Calculated properties

r2SCAN+U predicts that NaAgCuFeO4 [P3m1] has a density of 5.82 g/cm³ and an energy above competing phases of 16 meV/atom.
Experiment gives AuCl (I41/amd) a density of 7.57 g/cm³ and a cohesive energy of 526 kJ/mol (heats of formation). r2SCAN+rVV10 predicts that AuCl (aurous chloride) [Ibam] has a density of 7.92 g/cm³, an energy above competing phases of 52 meV/atom and a cohesive energy of 2.83 eV/atom.
r2SCAN+rVV10 predicts that Li$_2$ReBr$_6$ [P$\bar{3}$1m] has a density of 4.90 g/cm³, an energy above competing phases of -33 meV/atom and a cohesive energy of 3.26 eV/atom.
r2SCAN meta-GGA predicts that BeB$_2$O$_4$ [Cc] has a density of 3.17 g/cm³ and a cohesive energy of 6.61 eV/atom.
r2SCAN meta-GGA gives MnCo$_2$Ge$_2$ [P$\bar{3}$m1] a density of 7.91 g/cm³, a cohesive energy of 4.17 eV/atom and a states at Fermi level of 0.50 per eV per atom.
DFT (PBE) predicts that Heusler Ru$_2$TiSn has a density of 9.82 g/cm³, an energy above competing phases of -112 meV/atom, a cohesive energy of 6.04 eV/atom and a states at Fermi level of 0.04 per eV per atom.
r2SCAN+D4 predicts that ScAsO$_3$ [R3m] has a density of 3.88 g/cm³.
Experiment gives Cs2KMnF6 (I4/mmm) a density of 4.24 g/cm³ (powder, pycnometry). r2SCAN meta-GGA gives Cs$_2$KMnF$_6$ [I4/mmm] a density of 4.27 g/cm³, an energy above competing phases of -25 meV/atom and a cohesive energy of 4.11 eV/atom.
In experiments on Eu2GeSe4 (P21), the density is 5.86 g/cm³ (α, monoclinic, 296 K, calculated from X-ray cell). r2SCAN+rVV10 gives Eu$_2$GeSe$_4$ [P2$_1$] a density of 6.03 g/cm³, an energy above competing phases of 15 meV/atom and a cohesive energy of 4.27 eV/atom.
r2SCAN+U gives LiCo$_3$CrO$_5$ [C2] a density of 5.65 g/cm³ and an energy above competing phases of 39 meV/atom.
r2SCAN meta-GGA predicts that La2O2(CO3) [Imm2] has a density of 5.21 g/cm³, an energy above competing phases of 176 meV/atom and a cohesive energy of 6.58 eV/atom.
r2SCAN meta-GGA predicts that CaMn$_3$C$_4$ [P$\bar{4}$3m] has a density of 4.15 g/cm³, a cohesive energy of 4.77 eV/atom and a states at Fermi level of 0.139 per eV per atom.